{"compound": "film of SrMg₂As₂ (0001) on Te₂SO₇ (110)", "method": "r²SCAN+rVV10 with HSE06 band edges", "valence offset (film less substrate) [eV]": 2.55, "conduction offset (film less substrate) [eV]": -0.419}
{"compound": "In0.6875Ga0.3125P/In0.5625Al0.4375As0.5P0.5 on InP(110)", "method": "HSE06+SOC", "electron barrier from the first layer into the second [eV]": 0.330, "hole barrier from the first layer into the second [eV]": 0.0331, "theoretical first layer's gap [eV]": 1.23, "theoretical second layer's gap [eV]": 1.59}
{"compound": "KGdThTe₆", "space_group": "Imm2", "method": "r2SCAN", "bulk modulus [GPa]": 25}
{"compound": "film of V₂MoO₈ (010) on SrV₂O₆ (101), coincidence cell 2", "method": "r²SCAN+rVV10 with HSE06 band edges", "valence offset (film less substrate) [eV]": 0.483, "conduction offset (film less substrate) [eV]": -1.77}
{"compound": "K₂SO₄ (001)/ZrSe₃ (001) interface", "method": "r²SCAN+rVV10", "work of separation [J/m²]": 0.233, "shortest distance across [Å]": 3.26, "interface dipole [eV]": -0.391}
{"compound": "LaSeF (10-14)/Ge (100) interface, coincidence cell 4", "method": "r²SCAN+rVV10", "shortest distance across [Å]": 2.50, "interface dipole [eV]": -1.47}
{"compound": "film of NaScO₂ (10-14) on Si (110)", "method": "r²SCAN+rVV10 with HSE06 band edges", "valence offset (film less substrate) [eV]": -3.35, "conduction offset (film less substrate) [eV]": 1.32}
{"compound": "P4/mmm TiAl(101) on Fddd RuGa2(010)", "method": "r²SCAN+rVV10", "shortest distance across [Å]": 2.43, "interface dipole [eV]": -0.429}
{"compound": "La₂O", "space_group": "P4/mmm", "method": "r2SCAN", "net moment [μB per atom]": 0.00}
{"compound": "In₀.₃₇₅Ga₀.₆₂₅As₀.₂₅Sb₀.₇₅–AlSb heterointerface, pseudomorphic on AlSb(001)", "method": "HSE06+SOC", "electron barrier from the first layer into the second [eV]": 0.916, "hole barrier from the first layer into the second [eV]": 0.387, "theoretical first layer's gap [eV]": 0.240, "theoretical second layer's gap [eV]": 1.54}
{"compound": "P4/mbm Nb3B2(111) on P212121 BaGeO3(001)", "method": "r²SCAN+rVV10 with HSE06 band edges", "remark": "this method failed a lab check: a barrier's change between two metals on one substrate", "electron barrier [eV]": 1.53, "hole barrier [eV]": 3.98}
{"compound": "film of MnF₂ (100) on CdTe (110)", "method": "r²SCAN+rVV10 with HSE06 band edges", "valence offset (film less substrate) [eV]": -1.85, "conduction offset (film less substrate) [eV]": 1.67}
{"compound": "Cu₂ZnSiS₄ (010)/InSe (0001) (P6₃/mmc) interface", "method": "r²SCAN+rVV10", "work of separation [J/m²]": 0.256, "shortest distance across [Å]": 3.44, "interface dipole [eV]": -0.0236}
{"compound": "Zn (0001)/Ta₂C (0001) interface", "method": "r²SCAN+rVV10", "work of separation [J/m²]": 3.52, "shortest distance across [Å]": 2.62, "contact potential [eV]": -0.670}
{"compound": "bilayer with MoS₂ on top of ZrSSe", "method": "r²SCAN+rVV10 with HSE06 band edges", "remark": "this method failed a lab check: barrier for holes", "hole barrier from the lower sheet into the upper [eV]": -0.0755}
{"compound": "monolayer PtSe₂/Ir (100)", "method": "r²SCAN+rVV10", "unrelaxed work of separation [J/m²]": 1.87, "spacing [Å]": 2.25, "work function of the contact [eV]": 5.76, "change of vacuum level on adding the sheet [eV]": -0.697}